Calculations on Si on Zn's site in ZnInGaO4 in R3m (ordered model, charge +2, no free-carrier scattering, 1e20 defects/cm³, averaged over directions) with PBEsol (partly with r²SCAN force constants) + T-matrix and Boltzmann transport (remark: the same calculation in r2SCAN missed its lab check on dopants that give free carriers; the defect's scattering is probably a little low; the real, disordered material conducts heat much less well) yield a lattice thermal conductivity at 300 K (free paths limited by boundaries to 20 nm) of 4.47 W/(m K), a lattice thermal conductivity at 300 K (free paths limited by boundaries to 100 nm) of 7.20 W/(m K) and a lattice thermal conductivity at 300 K (free paths limited by boundaries to 1000 nm) of 11.8 W/(m K).

Calculations on a substitutional Cr atom (Cr_Ge) in diamond-cubic germanium in Fd-3m (1 × 10^20 defects per cm^3, each with charge -1 and 3 unpaired electrons, no phonon scattering by free carriers) with r²SCAN + T-matrix and Boltzmann transport (remark: this method missed its lab check on dopants that give free carriers; leaves out scattering by the defect's spin or reorientation) yield a lattice thermal conductivity at 300 K (free paths limited by boundaries to 20 nm) of 6.51 W/(m K), a lattice thermal conductivity at 300 K (free paths limited by boundaries to 100 nm) of 11.5 W/(m K) and a lattice thermal conductivity at 300 K (free paths limited by boundaries to 1000 nm) of 15.9 W/(m K).

With r²SCAN + T-matrix and Boltzmann transport, we obtain for Au at the Al position (Au_Al) in 2H-aluminum nitride (charge state +1, 3 unpaired electrons, free-carrier scattering neglected, defect concentration 1 × 10²⁰ cm⁻³, directionally averaged) (remark: this method missed its lab check on dopants that give free carriers; leaves out scattering by the defect's spin or reorientation) a lattice thermal conductivity at 300 K (with only the defect's mass change) of 120 W/(m K).

Calculations on Cu at the Mg position (Cu_Mg) in magnesium oxide (MgO) in Fm-3m (q = -1, n_def = 1 × 10²⁰ cm⁻³, no scattering by free carriers) with r²SCAN + T-matrix and Boltzmann transport (remark: this method missed its lab check on dopants that give free carriers) yield a lattice thermal conductivity at 300 K (with only the defect's mass change) of 46.0 W/(m K).

With PBEsol (partly with r²SCAN force constants) + T-matrix and Boltzmann transport, we obtain for Sb at the Al position (Sb_Al) in cubic aluminum phosphide (electrically neutral) (remark: the same calculation in r2SCAN missed its lab check; from a small supercell, whose images affect the defect strongly; the force constants are rough) a lattice thermal conductivity at 300 K (1e17 defects/cm³) of 81.8 W/(m K), a lattice thermal conductivity at 300 K (1e18 defects/cm³) of 76.6 W/(m K), a lattice thermal conductivity at 300 K (1e19 defects/cm³) of 57.4 W/(m K), a lattice thermal conductivity at 300 K (1e20 defects/cm³) of 26.5 W/(m K) and a lattice thermal conductivity at 300 K (1e21 defects/cm³) of 7.33 W/(m K).

Calculations on Fe at the Sn position (Fe_Sn) in rutile tin dioxide (1 × 10^20 defects per cm^3, each with charge +1 and 3 unpaired electrons, no phonon scattering by free carriers) with PBEsol (partly with r²SCAN force constants) + T-matrix and Boltzmann transport (remark: the same calculation in r2SCAN missed its lab check on dopants that give free carriers; the defect's scattering is probably a little low; leaves out scattering by the defect's spin or reorientation; the change in the bonds probably reaches beyond the atoms calculated; sensitive to a small gap between the defect's levels) yield a lattice thermal conductivity at 300 K (perpendicular to c) of 26.9 W/(m K) and a lattice thermal conductivity at 300 K (along c) of 38.0 W/(m K).

Calculations on C at the Si position (C_Si) in beta-silicon nitride in P63/m (neutral, defect concentration 1 × 10²⁰ cm⁻³) with r²SCAN + T-matrix and Boltzmann transport (remark: this method missed its lab check; this method makes the pure crystal's conductivity far too high) yield a lattice thermal conductivity at 300 K (perpendicular to c) of 116 W/(m K) and a lattice thermal conductivity at 300 K (along c) of 245 W/(m K).

Calculations on Se at the O position (Se_O) in B4 zinc oxide (charge state 0, orientational average) with PBEsol (partly with r²SCAN force constants) + T-matrix and Boltzmann transport (remark: the same calculation in r2SCAN missed its lab check) yield a lattice thermal conductivity at 300 K (1e17 defects/cm³) of 46.3 W/(m K), a lattice thermal conductivity at 300 K (1e18 defects/cm³) of 45.8 W/(m K), a lattice thermal conductivity at 300 K (1e19 defects/cm³) of 42.2 W/(m K), a lattice thermal conductivity at 300 K (1e20 defects/cm³) of 30.0 W/(m K) and a lattice thermal conductivity at 300 K (1e21 defects/cm³) of 14.1 W/(m K).

Calculations on BN in F-43m with r²SCAN + Boltzmann transport (3- and 4-phonon and isotope scattering) (remark: only informally compared with measurements) yield a lattice thermal conductivity at 300 K (free paths limited by boundaries to 20 nm) of 67.3 W/(m K), a lattice thermal conductivity at 300 K (free paths limited by boundaries to 100 nm) of 215 W/(m K) and a lattice thermal conductivity at 300 K (free paths limited by boundaries to 1000 nm) of 534 W/(m K).

With PBEsol (partly with r²SCAN force constants) + T-matrix and Boltzmann transport, we obtain for Cl on As's site in cubic BAs in F-43m (neutral, 2 unpaired electrons, 1e20 defects/cm³) (remark: the same calculation in r2SCAN missed its lab check; leaves out scattering by the defect's spin or reorientation; from a small supercell, whose images affect the defect strongly) a lattice thermal conductivity at 300 K (free paths limited by boundaries to 20 nm) of 17.7 W/(m K), a lattice thermal conductivity at 300 K (free paths limited by boundaries to 100 nm) of 43.2 W/(m K) and a lattice thermal conductivity at 300 K (free paths limited by boundaries to 1000 nm) of 75.8 W/(m K).

Calculations on Bi at the Si position (Bi_Si) in 3C-silicon carbide in F-43m (q = +1, n_def = 1 × 10²⁰ cm⁻³, no scattering by free carriers) with PBEsol (partly with r²SCAN force constants) + T-matrix and Boltzmann transport (remark: the same calculation in r2SCAN missed its lab check on dopants that give free carriers; from a small supercell, whose images affect the defect strongly) yield a lattice thermal conductivity at 300 K (with only the defect's mass change) of 159 W/(m K).

With r²SCAN + T-matrix and Boltzmann transport, we obtain for an interstitial Li atom (Li_i) in wurtzite gallium nitride (charge state +1, free-carrier scattering neglected, directionally averaged) (remark: this method missed its lab check on dopants that give free carriers; the defect's scattering is probably a little low) a lattice thermal conductivity at 300 K (1e17 defects/cm³) of 240 W/(m K), a lattice thermal conductivity at 300 K (1e18 defects/cm³) of 238 W/(m K), a lattice thermal conductivity at 300 K (1e19 defects/cm³) of 223 W/(m K), a lattice thermal conductivity at 300 K (1e20 defects/cm³) of 162 W/(m K) and a lattice thermal conductivity at 300 K (1e21 defects/cm³) of 84.1 W/(m K).

Calculations on Mn at the In position (Mn_In) in zinc-blende indium phosphide (q = -1, 2S = 5, no scattering by free electrons or holes) with r²SCAN + T-matrix and Boltzmann transport (remark: this method missed its lab check on dopants that give free carriers; the defect's scattering is probably a little low; leaves out scattering by the defect's spin or reorientation; the change in the bonds probably reaches beyond the atoms calculated) yield a lattice thermal conductivity at 300 K (1e17 defects/cm³) of 64.1 W/(m K), a lattice thermal conductivity at 300 K (1e18 defects/cm³) of 63.5 W/(m K), a lattice thermal conductivity at 300 K (1e19 defects/cm³) of 58.0 W/(m K), a lattice thermal conductivity at 300 K (1e20 defects/cm³) of 36.5 W/(m K) and a lattice thermal conductivity at 300 K (1e21 defects/cm³) of 15.3 W/(m K).

With PBEsol (partly with r²SCAN force constants) + T-matrix and Boltzmann transport, we obtain for Cl at the As position (Cl_As) in zinc-blende gallium arsenide in F-43m (charge q = 0, with off-site relaxation of Cl, n_def = 1×10²⁰ cm⁻³) (remark: the same calculation in r2SCAN missed its lab check; rough, as an atom is too loosely held to be harmonic) a lattice thermal conductivity at 300 K (free paths limited by boundaries to 20 nm) of 3.94 W/(m K), a lattice thermal conductivity at 300 K (free paths limited by boundaries to 100 nm) of 6.08 W/(m K) and a lattice thermal conductivity at 300 K (free paths limited by boundaries to 1000 nm) of 8.24 W/(m K).

Calculations on La on Ga's site in zinc-blende GaP in F-43m (neutral, 1e20 defects/cm³) with r²SCAN + T-matrix and Boltzmann transport (remark: this method missed its lab check; rough, as an atom is too loosely held to be harmonic) yield a lattice thermal conductivity at 300 K (free paths limited by boundaries to 20 nm) of 5.96 W/(m K), a lattice thermal conductivity at 300 K (free paths limited by boundaries to 100 nm) of 11.9 W/(m K) and a lattice thermal conductivity at 300 K (free paths limited by boundaries to 1000 nm) of 18.4 W/(m K).

With PBEsol (partly with r²SCAN force constants) + T-matrix and Boltzmann transport, we obtain for Sn at the Al position (Sn_Al) in sapphire (alumina) (direction-averaged, q = -1, n_def = 1e20 cm⁻³, carrier-phonon scattering not included) (remark: the same calculation in r2SCAN missed its lab check on dopants that give free carriers; the defect's scattering is probably a little low; may not be converged in the phonon mesh) a lattice thermal conductivity at 300 K (with only the defect's force-constant change) of 29.7 W/(m K).

Calculations on a substitutional vanadium atom in diamond (carbon) (q = -1, 2S = 2, no scattering by free electrons or holes) with HSE06 (partly with r²SCAN force constants) + T-matrix and Boltzmann transport (remark: the same calculation in r2SCAN missed its lab check on dopants that give free carriers; leaves out scattering by the defect's spin or reorientation; from a small supercell, whose images affect the defect strongly) yield a lattice thermal conductivity at 300 K (1e17 defects/cm³) of 2590 W/(m K), a lattice thermal conductivity at 300 K (1e18 defects/cm³) of 2410 W/(m K), a lattice thermal conductivity at 300 K (1e19 defects/cm³) of 1640 W/(m K) and a lattice thermal conductivity at 300 K (1e20 defects/cm³) of 599 W/(m K).

With PBEsol (partly with r²SCAN force constants) + T-matrix and Boltzmann transport, we obtain for S at the As position (S_As) in ZB indium arsenide (q = +1, n_def = 1 × 10²⁰ cm⁻³, no scattering by free carriers) (remark: the same calculation in r2SCAN missed its lab check on dopants that give free carriers; the defect's scattering is probably a little low; the host's gap nearly or wholly closes in this functional) a lattice thermal conductivity at 300 K (with only the defect's force-constant change) of 18.2 W/(m K).

Calculations on a substitutional Y atom (Y_Si) in diamond cubic silicon (+1 charge state, Y displaced from the lattice site on relaxation, without phonon–carrier scattering) with HSE06 (partly with r²SCAN force constants) + T-matrix and Boltzmann transport (remark: the same calculation in r2SCAN missed its lab check on dopants that give free carriers; rough, as its electronic state depends on the k-points) yield a lattice thermal conductivity at 300 K (1e17 defects/cm³) of 172 W/(m K), a lattice thermal conductivity at 300 K (1e18 defects/cm³) of 163 W/(m K), a lattice thermal conductivity at 300 K (1e19 defects/cm³) of 122 W/(m K) and a lattice thermal conductivity at 300 K (1e20 defects/cm³) of 56.3 W/(m K).

With r²SCAN + T-matrix and Boltzmann transport, we obtain for Sn at the Hf position (Sn_Hf) in monoclinic hafnium oxide in P21/c (neutral, 1e20 defects/cm³, axes a < b < c) (remark: this method missed its lab check; the host's anharmonic force constants fit less well than usual) a lattice thermal conductivity at 300 K (along a) of 12.5 W/(m K), a lattice thermal conductivity at 300 K (along b) of 13.8 W/(m K) and a lattice thermal conductivity at 300 K (perpendicular to a and b) of 10.7 W/(m K).

Calculations on O at the P position (O_P) in c-boron phosphide (q = -1, O relaxed off-site, no electron–phonon scattering, defect density 1e20 cm⁻³) with PBEsol (partly with r²SCAN force constants) + T-matrix and Boltzmann transport (remark: the same calculation in r2SCAN missed its lab check on dopants that give free carriers; from a small supercell, whose images affect the defect strongly) yield a lattice thermal conductivity at 300 K (free paths limited by boundaries to 20 nm) of 24.5 W/(m K), a lattice thermal conductivity at 300 K (free paths limited by boundaries to 100 nm) of 48.8 W/(m K) and a lattice thermal conductivity at 300 K (free paths limited by boundaries to 1000 nm) of 78.3 W/(m K).

Calculations on Rh at the In position (Rh_In) in cubic indium oxide (neutral defect on the S6 indium site) with r²SCAN + T-matrix and Boltzmann transport (remark: this method missed its lab check) yield a lattice thermal conductivity at 300 K (1e17 defects/cm³) of 13.4 W/(m K), a lattice thermal conductivity at 300 K (1e18 defects/cm³) of 13.4 W/(m K), a lattice thermal conductivity at 300 K (1e19 defects/cm³) of 13.4 W/(m K), a lattice thermal conductivity at 300 K (1e20 defects/cm³) of 13.0 W/(m K) and a lattice thermal conductivity at 300 K (1e21 defects/cm³) of 10.7 W/(m K).

Calculations on P at the Sb position (P_Sb) in B3 aluminum antimonide (neutral, defect concentration 1 × 10²⁰ cm⁻³) with PBEsol (partly with r²SCAN force constants) + T-matrix and Boltzmann transport (remark: the same calculation in r2SCAN missed its lab check) yield a lattice thermal conductivity at 300 K (with only the defect's mass change) of 27.9 W/(m K) and a lattice thermal conductivity at 300 K (with only the defect's force-constant change) of 33.8 W/(m K).

With HSE06 (partly with r²SCAN force constants) + T-matrix and Boltzmann transport, we obtain for Se at the Ge position (Se_Ge) in zinc-blende GeSi (ordered model, q = +2, n_def = 1×10²⁰ cm⁻³, without phonon-carrier scattering) (remark: the same calculation in r2SCAN missed its lab check on dopants that give free carriers; from a small supercell, whose images affect the defect strongly; the real, disordered material conducts heat much less well) a lattice thermal conductivity at 300 K (with only the defect's mass change) of 131 W/(m K) and a lattice thermal conductivity at 300 K (with only the defect's force-constant change) of 100 W/(m K).